With MEAM (force field), we obtain for the (0001) surface of Fe4Mn3 (R-3m) (t_film = 11.2 Å) a surface energy of 2.17 J/m^2. With PBEsol, we obtain for the (100) surface of Ti2W3 (C2/m) (t_film = 19.3 Å) a surface energy of 3.48 J/m^2. Calculations on the (010) surface of MoNbW2 (Cmm2) (t_film = 4.5 Å) with PBEsol yield a surface energy of 3.10 J/m^2. Calculations on the (100) surface of ordered ZrSi1.5Ge0.5 (C2) (t_film = 4.5 Å) with LDA (remark: doubtful: it includes the strain energy of another functional's geometry) yield a surface energy of 1.65 J/m^2. Calculations on the (11-20) surface of ClMg2P (P3m1) (t_film = 5.9 Å) with TPSS (remark: doubtful: it includes the strain energy of another functional's geometry) yield a surface energy of 0.66 J/m^2. With PBEsol, we obtain for the (110) surface of chalcopyrite silver aluminum sulfide (I-42d) (t_film = 4.0 Å) a surface energy of 0.45 J/m^2. With PET-MAD-S 1.6 (machine-learned potential), we obtain for the (11-20) surface of ThAg2 (P6/mmm) (4.8 Å film) a surface energy of 1.21 J/m^2. With SevenNet-0+D3(BJ) (machine-learned potential), we obtain for the (100) surface of Hg2SeTe2Zn (I-4m2) (t_film = 6.7 Å) a surface energy of 0.33 J/m^2. Calculations on the (10-10) surface of molybdenum diboride (MoB2) (P6_3/mmc) (t_film = 10.1 Å) with PBE (remark: doubtful: it includes the strain energy of another functional's geometry) yield a surface energy of 2.83 J/m^2. With PBEsol, we obtain for the (10-10) surface of PtAu (R-3m) (6.5 Å film) a surface energy of 1.60 J/m^2. With RPBE, we obtain for the (010) surface of Ga3P2As (Imm2) (5.9 Å film) (remark: doubtful: it includes the strain energy of another functional's geometry) a surface energy of 0.65 J/m^2. Calculations on the (11-20) surface of As2Ga2In3P3 (R3m) (t_film = 4.1 Å) with r2SCAN+D3(BJ) (remark: doubtful: it includes the strain energy of another functional's geometry) yield a surface energy of 0.65 J/m^2. Calculations on the (010) surface of W5Mo (Cmmm) (4.5 Å film) with r2SCAN yield a surface energy of 3.28 J/m^2. Calculations on the (110) surface of B20 AlPt (P2_13) (t_film = 10.4 Å) with MS2 (remark: doubtful: it includes the strain energy of another functional's geometry) yield a surface energy of 2.06 J/m^2. With PBEsol, we obtain for the (001) surface of TiMoAl4 (C2/m) (6.0 Å film) a surface energy of 1.89 J/m^2. With MACE-MPA-0 (machine-learned potential), we obtain for the (111) surface of ordered Mg0.75Cd0.25 (Pm-3m) (t_film = 7.6 Å) a surface energy of 0.53 J/m^2. Calculations on the (11-20) surface of lithium aluminum disulfide (LiAlS2) (R3m) (t_film = 9.5 Å) with PET-OMAD-S (machine-learned potential) yield a surface energy of 0.39 J/m^2. With EAM (force field), we obtain for the (11-20) surface of AgCu (P3m1) (t_film = 8.2 Å) a surface energy of 1.07 J/m^2. With MACE-MPA-0+D3(BJ) (machine-learned potential), we obtain for the (010) surface of barium disulfide (BaS2) (C2/c) (t_film = 4.8 Å) a surface energy of 0.57 J/m^2. Calculations on the (110) surface of B1 indium nitride (t_film = 6.6 Å) with revPBE (remark: doubtful: it includes the strain energy of another functional's geometry) yield a surface energy of 1.20 J/m^2. With MEAM (force field), we obtain for the (0001) surface of 4H-silver (P6_3/mmc) (t_film = 7.2 Å) a surface energy of 0.83 J/m^2. In experiments on Ag (Fm-3m), the mean surface energy is 1.14 J/m² (crystal-vapor). Calculations on the (11-20) surface of Al2As3Ga (P3m1) (t_film = 8.0 Å) with MACE-MPA-0 (machine-learned potential) yield a surface energy of 0.62 J/m^2. Calculations on the (010) surface of HfZrO4 (P21/m) (7.1 Å film) with PBE (remark: doubtful: it includes the strain energy of another functional's geometry) yield a surface energy of 0.93 J/m^2. With revPBE, we obtain for the (10-10) surface of merenskyite (palladium ditelluride) (t_film = 17.7 Å) (remark: doubtful: it includes the strain energy of another functional's geometry) a surface energy of 0.23 J/m^2.